DFT results

Bis(cyclopentadienyl)dihydridomolybdenum adsorbed on amorphous MoO3 with 4.1 OH per nm² (a model of molybdenum's native oxide) (1.46 nm² cell) was studied in transition-state theory on HSE06-D3(BJ)//r2SCAN+rVV10 (remark: not checked against measurements; one patch of a glass that a learned potential made), where its Arrhenius parameter E_a of molecular desorption at 250 °C equals 2.21 eV, its log10[k_des,mol (s⁻¹)] at 150 °C equals -7.7, its log10[k_des,mol (s⁻¹)] at 250 °C equals -2.6, its log10[k_des,mol (s⁻¹)] at 350 °C equals 0.8 and its log10[k_des,mol (s⁻¹)] at 450 °C equals 3.2.